Compound & Space group & Theory & Result \\
\hline
Sr3Pt7Ga2 & R-3m & r2SCAN meta-GGA & real part of the dielectric function at 633 nm -4.6; dielectric loss factor ε″ at 633 nm wavelength 20 \\
GdClF2 & Cmcm & r2SCAN meta-GGA & electron effective mass along the b axis 39 m0 \\
SrLaGaS4 & P21/m & r2SCAN+rVV10 & pressure derivative of the band gap -83.7 meV/GPa; theoretical band-gap deformation potential dE_g/d ln V 3.88 eV; theoretical direct band gap deformation potential ∂E_g,dir/∂ln V 4.04 eV; bulk modulus 46.4 GPa \\
Zr2CoPdCu2In2 & P-4m2 & r2SCAN meta-GGA & 3d orbital population per Cu atom (occupied states) 9.7; E_F-referenced center of mass of the occupied Cu 3d partial DOS -3.36 eV; 5s orbital population per In atom (occupied states) 1.1; E_F-referenced center of mass of the occupied In 5s partial DOS -6.63 eV; 5p orbital population per In atom (occupied states) 2.7; E_F-referenced center of mass of the occupied In 5p partial DOS -3.07 eV \\
HfTa5Mo6 & Immm & r2SCAN meta-GGA & worst-axis ρ_0λ 7.97 ×10⁻¹⁶ Ω m² \\
BaSn3Ge & Cm & r2SCAN meta-GGA & interband imaginary permittivity ε″ at 3 eV 16; interband imaginary permittivity ε″ at 5 eV 5.0 \\
La3RhNTe & P21/m & r2SCAN+rVV10 & mean interband ε″ (800–2500 nm) 6.8 \\
Zr3Ru4Zn & R-3m & r2SCAN meta-GGA & interband imaginary permittivity ε″ at 3 eV 24; interband imaginary permittivity ε″ at 5 eV 14 \\
RaSn2O2(OH)2 & P21/m & r2SCAN+rVV10 & m_h* along b 1.4 m0; hole effective mass at 3 degrees from the direction perpendicular to the bc plane 1.6 m0; m_h* (3° from c) 5.9 m0 \\
PuRu3C & Pm-3m & r2SCAN meta-GGA & L* 78; a* 0.00; color parameter b* 6; C* 6 \\
MnSi (manganese monosilicide) & P21/c & r2SCAN meta-GGA & worst-axis ρ_0λ 26.7 ×10⁻¹⁶ Ω m²; charge-current spin polarization P_j -47 % \\
CsLiBeH4 & P21/m & HSE06 hybrid DFT & theoretical lowest direct bandgap 5.49 eV; theoretical band gap in the presence of spin-orbit coupling 5.24 eV \\